r2SCAN gives FeB-type TiSi [No. 62] (wavelength: 633, thickness: 10) a smallest principal plasma frequency ħω_p of 2.49 eV, a ratio of the second-largest to the largest principal plasma energy of 0.99, a R(633 nm) of 52 %, a −Re(ε)/Im(ε) at a wavelength of 633 nm of 0.00, a CIE 1976 lightness (L*) of 76 and an a* (redness/greenness) of 1.